DFT results

When TaNi$_2$B$_2$ in I4/mmm is calculated with SevenNet-l3i5 (machine-learned potential), the K$_0$ is 263 GPa.

We ran EAM (force field) on ZrNiCu4 in F-43m and found that its K$_0$ is 137 GPa.